amorphous In-Ga-O with In:Ga = 2:1, O atom (bonded to 3 In and 1 Ga; 3.14 Å from the defect) at two interstitial H from a split H2 (charge 0; as one H on metal and a hydroxyl; the metals nearest to either H are In at 1.8 Å, Ga at 2.6 Å, In at 2.7 Å, In at 2.7 Å and In at 2.8 Å) by DFT-r2SCAN (remark: not checked against measurements; a learned potential made the glass; with the core hole its sign may differ) -> ΔEB(O 1s, initial state) with respect to the pristine-film O average -0.14 eV, ΔEB(O 1s, initial state) with respect to the same site in the defect-free cell -0.09 eV
beta-Ga2O3 [C2/m], Re replacing Ga, charge +2, spin 1, on the Ga site with 6 O at a mean 2.00 Å, about C1 symmetry, nucleus: Ga with 6 O at 1.90 to 2.19 Å, 3.18 Å from the atom with the most spin by PBEsol on HSE06 geometries (remark: the isotropic part lacks core polarization) -> A_iso(⁶⁹Ga) 73.5 MHz, Ga-69 dipolar hyperfine constant A_dip (A∥ = A_iso + 2A_dip) 1.90 MHz
niobium nitride (Nb4N3) [I4/mmm], Cr interstitial by DFT-r2SCAN -> Cr Bader charge 0.16 e, local magnetic moment on Cr 0 μB, relaxation volume 12.4 Å³, closest Cr-N contact 2.17 Å, closest Cr-Nb contact 2.23 Å
Si0.5Ge0.5(100), with OH on each dimer's Si and H on its Ge, on alternate sides of the row, etch step (*Ge)(*GeH)(*Si)Si(OH) + HF(g) + HF(g) → (*Ge)(*GeH)(*Si)SiF + HF(g) + H2O(g) (HF replacing OH, with a second HF as the proton's relay), at a site where one Si atom starts bonded to O at 1.66, Si at 2.37, Ge at 2.39, Ge at 2.46 Å, 1.22 nm² cell by ωB97M-V//r2SCAN+rVV10 (remark: not checked against measurements; one random arrangement of the alloy) -> total co-adsorption energy of the two molecules in the initial state, negative for binding -1.05 eV, energy of reaction between the separated reactants and the separated products -0.39 eV, reaction energy with products still adsorbed, relative to the separated reactants -1.24 eV, desorption energy of the two gaseous products together 0.84 eV
free-standing (-111) slab of monoclinic (P21/c) Hf0.5Zr0.5O2 with 6 cation layers, alternating Hf and Zr layers, bare, 1 Be and 1 V_O per 44 Å² cell with Be substituted for Hf, dopants in the second cation layer by PBEsol on r2SCAN+rVV10 geometries (remark: not checked against measurements; includes a move of the O vacancy to the surface) -> incorporation energy per Be dopant from wurtzite BeO, with monoclinic HfO2 as by-product 2.401 eV per Be, Δ(E_vac,near − E_vac,far) on doping (faces near to and far from the dopants) -0.24 eV
Si, S-N pair (S_Si–N_i), charge 0, Cs symmetry, local vibrational mode: the 3rd highest of 3 by RPBE at r2SCAN's lattice (remark: may depend on the cell's size and k-points) -> harmonic vibrational frequency 588 1/cm
lithium- and niobium-codoped wurtzite GaN, with 4.17% and 4.17% of cation sites occupied, respectively, zero stress, single Ga44Li2Nb2N48 SQS, homogeneous polarization switching via the nonpolar h-BN-like phase by r2SCAN+rVV10 (remark: this method missed its lab check; real films switch at far lower fields) -> theoretical intrinsic coercivity from the steepest slope of the polarization-reversal path, forward 33.1 MV/cm, Ec (intrinsic, max. path slope, backward) 31.3 MV/cm
the gas-phase ligand exchange Ni(CH2CHCH2)Cp + SiCl(CH3)3 → NiCpCl + Si(CH2CHCH2)(CH3)3 by transition-state theory with Eckart tunneling on r2SCAN-D4//ωB97X-D3(BJ) (remark: not checked against measurements; needs a change of spin, so may be far slower; a path in another spin may be far faster) -> triplet-channel log₁₀[k∞(100 °C)/(cm³ molecule⁻¹ s⁻¹)] -37.6, triplet-channel log₁₀[k∞(200 °C)/(cm³ molecule⁻¹ s⁻¹)] -32.8, triplet-channel log₁₀[k∞(300 °C)/(cm³ molecule⁻¹ s⁻¹)] -29.6, triplet-channel log₁₀[k∞(400 °C)/(cm³ molecule⁻¹ s⁻¹)] -27.3
reaction Hf(N(CH3)2)4(g) + SiH3Cl(g) → HfSi(s) + 4 CH3NCH2(g) + 3 H2(g) + HCl(g) by optB88-vdW//rev-vdW-DF2 (remark: this method missed its lab check, putting depositions too far uphill) -> electronic contribution to the reaction energy 5.97 eV, reaction free energy ΔG(T = 200 °C, pi = 1 bar for each gas) 1.45 eV, reaction free energy ΔG(T = 300 °C, pi = 1 bar for each gas) 0.65 eV, reaction free energy ΔG(T = 400 °C, pi = 1 bar for each gas) -0.15 eV
zero-bias junction of FE ZrO2(001) (Pca2_1) with Ti-terminated TiN(111) on both sides, 8 cation planes thick, rock-salt TiN strained to fit the film, abrupt single-domain model, polarization counted from cubic fluorite, with 1 O removed for each outermost cation at its top interface, polarized away from the top interface by r2SCAN+rVV10 (remark: not checked against measurements; a band edge is near the Fermi level in r2SCAN+rVV10, so carriers may spill into the film) -> out-of-plane electric field Ez inside the film (negative if antiparallel to P) -4.9 MV/cm
amorphous SiO2 with one OH group to six Si (modelled as Si36O75H6), reaction Si-O + CH3OH → Si-OCH3 + H-O of one molecule with one Si-O bond, at one 1.63 Å bond picked for a low transition state, with the attacked Si bonded to 4 O, and the leaving O to 2 Si at an angle of 138° to the bond by transition-state theory on r2SCAN+rVV10 (remark: not checked against measurements; the glass is a bond-switching model; no tunnelling or back reaction) -> log10 of the frequency factor in s⁻¹ at 25 °C, zero-point term included 14.8, log10(k/s⁻¹) at 400 °C, with the molecule already next to the bond 8.1, log10(r/s⁻¹) for the per-bond rate r at 400 °C and an equilibrium gas pressure of 1 bar 3.6, log10 of the frequency factor in s⁻¹ at 400 °C, zero-point term included 13.8, log10(k/s⁻¹) at 900 °C, with the molecule already next to the bond 10.2, log10(r/s⁻¹) for the per-bond rate r at 900 °C and an equilibrium gas pressure of 1 bar 4.1
gaseous GaCl(NMe3), name: chloro(trimethylamine)gallium by G0W0@ωB97X-D3(BJ)//ωB97X-D3(BJ) -> binding energy of occupied level 1, counted from the highest, with levels of like energy grouped 8.4 eV
solid Pd(C8H11O2)2 (C8H11O2 has SMILES CC(=O)C1=C([O-])CCCC1), molecular crystal, space group Pbca, 4 formula units per primitive cell by rev-vdW-DF2 (remark: this method missed its lab check on differences between like compounds; this functional's sublimation energies depend on the pseudopotentials) -> Δ_subH at 298 K 163.2 kJ mol⁻¹
monoclinic HfO2, Ca-Sn pair (Ca_Hf–Sn_Hf), q = -1, S = 1/2, approximately C1 symmetry by DD-PBE0 on HSE06 geometries (remark: this charge is never the stable one) -> combined contribution of all calcium atoms to the net spin magnetisation 0.01 electrons, combined contribution of all hafnium atoms to the net spin magnetisation -0.02 electrons, combined contribution of all oxygen atoms to the net spin magnetisation 1.01 electrons, combined contribution of all tin atoms to the net spin magnetisation -0.01 electrons
reaction IrCl(CO)3* + Si* → Ir(CO)3* + SiCl* on Si-terminated IrSi(011) (axes b < a < c) precovered with 7.6 Si per nm², lateral cell area: 1.57 nm² by RPBE//rev-vdW-DF2 (remark: an adsorbed state may be short-lived; it may split as it lands; the path may rise further; only an estimate, as no saddle converged) -> ETS − EIS, with the reactants adsorbed separately as the initial state 0.73 eV
bare Ru(0001), O atom (bonded to C and Si, and to Ru of the surface; one of 2 alike) of intact adsorbed Si(nPr)(OMe)3, coverage 0.63 per nm² by PBEsol ΔSCF on r2SCAN+rVV10 geometries (remark: not checked against measurements) -> core-level O 1s binding-energy shift (relative to O bonded to C and Si in gaseous Si(nPr)(OMe)3, after adding the adsorbate-free surface's work function) 0.19 eV
short-circuited SrMoO3(001)/wurtzite GaN(0001)/SrMoO3(001) capacitor with MoO2-terminated electrodes, cubic-phase perovskite SrMoO3 strained onto a film of 8 cation planes, atomically abrupt contacts, single-domain state by PBEsol on r2SCAN+rVV10 geometries (remark: the same calculation in r2SCAN+rVV10 missed its lab check; a band edge is near the Fermi level in r2SCAN+rVV10, so carriers may spill into the film; includes any change in the interface's bonding) -> switching-induced shift of the electron injection barrier (P away from minus toward the electrode) 1.08 eV
elementary step *SiICH3 → *SiCH3 + *I on tetragonal-phase MoSi2(110) with mixed Mo/Si termination by harmonic transition-state theory on r2SCAN+rVV10//rev-vdW-DF2 (remark: the same calculation in rev-vdW-DF2 missed its lab check on barriers; the saddle has no imaginary mode on a rigid slab) -> log10 of the rate constant of the forward reaction in s⁻¹ at 200 °C 12.4, log10 of the rate constant of the forward reaction in s⁻¹ at 300 °C 12.4, log10 of the rate constant of the forward reaction in s⁻¹ at 400 °C 12.4, log10 of the backward rate constant in site⁻¹ s⁻¹ at 300 °C and unit coverages 6.7
adsorbate-free anatase TiO2(101), reaction TiCl4 → TiCl3* + Cl* (dissociative adsorption), lateral cell size 1.16 nm² by HSE06-D3(BJ)//r2SCAN+rVV10 -> theoretical band gap of the thin slab before the reaction step (surface states included) 4.04 eV, vacuum-referenced highest occupied level of the unreacted slab -8.58 eV, E_LUMO − E_vac of the slab before reaction -4.54 eV, theoretical band gap Eg of the thin slab with surface states at the transition-state geometry 3.55 eV, theoretical band gap Eg of the thin slab with its surface states in the product-adsorbed configuration 3.49 eV
titanium nitride (Ti2N) [P4_2/mnm], Hf replacing Ti, chemical potentials bounded by the elemental phases or spontaneous vacancy formation, competing compounds not considered by optB86b-vdW on r2SCAN geometries (remark: not checked against measurements) -> heat of solution of bulk hafnium at the Ti-rich limit 0.47 eV, heat of solution of bulk hafnium at the N-rich limit -1.71 eV
4H-SiC [P63mc], interstitial Co, 4H polytype, charge +1, 2 unpaired electrons by DFT-r2SCAN -> on-site force constant of Co along the softest direction 9.9 eV/Å², Co self-force constant in the principal direction of intermediate stiffness 19.8 eV/Å², on-site spring constant k_max of cobalt in the direction of greatest stiffness 19.8 eV/Å²
a-In2O3, O atom (bonded to 4 In; 3.42 Å from the defect) at an O vacancy holding one H (charge -1; as H on metal; the missing O was bonded to 3 In; nearest metals In at 1.7 Å, In at 1.9 Å, In at 2.2 Å, In at 3.3 Å and In at 3.7 Å) by DFT-r2SCAN (remark: such values missed their lab check; a learned potential made the glass; the structure isn't a minimum in HSE06; it may ionize in a larger cell; metals trap two of the electrons, and in HSE06 such forms are almost never as stable as charge +1) -> electric quadrupole coupling constant C_Q of the O-17 nucleus -1.26 MHz, quadrupole asymmetry parameter η 0.47
reaction CH3NC* → CH3N* + C* on Sc/Si-terminated ScSi(010) (axes c < a < b) by r2SCAN+rVV10//rev-vdW-DF2 (remark: not checked against measurements) -> ΔEr (each adsorbed species calculated separately) 0.59 eV
bare (110) facet of IrO2, etch step *OH + *OH → *O + H2O(g) (H2O forming from OH and a neighbouring OH; once the site has reacted with 2 HF), A = 1.20 nm² per surface cell by transition-state theory on rev-vdW-DF2//r2SCAN+rVV10 (remark: not checked against measurements; its electronic state is in doubt; the initial surface may have a lower form; the products lie above the transition state) -> log10 of the rate coefficient for barrier crossing in s⁻¹ at 25 °C -24.8, log10 of the rate coefficient for barrier crossing in s⁻¹ at 250 °C -8.1, log10 of the rate coefficient for barrier crossing in s⁻¹ at 600 °C 0.8